Simulation summary

Calculations on MeNHNH2 adsorbed on α-cristobalite SiO2(101) with 4.9 single silanols per nm² (associative (non-dissociative) adsorption at 0.61 nm⁻²) with r2SCAN+rVV10 yield an E_def,surf of 0.33 eV, an E_def(adsorbate) of 0.03 eV, an interaction energy of the deformed adsorbate and surface of -1.37 eV and an Ec^nl contribution to E_ads of -0.18 eV.

With r2SCAN+rVV10, we obtain for ZrCp(NMe2)3 adsorbed on amorphous Al2O3 with 7.2 OH per nm² (associative (non-dissociative) adsorption at 0.45 nm⁻²) (remark: one small patch, and a learned potential made the glass; the surface is metastable, as it has a lower form; at best metastable, as a reacted form is lower in r2SCAN+rVV10; a bond of the surface opens) an E_def,surf of 1.20 eV, an E_def(adsorbate) of 1.15 eV, an interaction energy of the deformed adsorbate and surface of -3.96 eV and an Ec^nl contribution to E_ads of -0.78 eV.